Bi4Ta2O11 (P-1), temperature: 300 K by r²SCAN → lattice thermal conductivity along the a axis 1.4 W/m-K, κL,b 1.9 W/m-K, c-axis phonon thermal conductivity kph 1.3 W/m-K
Ca4RhO6 (R-3c), temperature: 600 K by r²SCAN → κph 2.4 W/m-K, lattice contribution to thermal conductivity in the isotopically pure limit 2.4 W/m-K, lattice thermal conductivity at a crystallite size of 100 nm 2.2 W/m-K, lattice component of thermal diffusivity 0.78 mm²/s, isochoric heat capacity Cv 3.12 MJ/(m³ K), anharmonic phonon line width in % of frequency (heat-capacity-weighted average) 4.9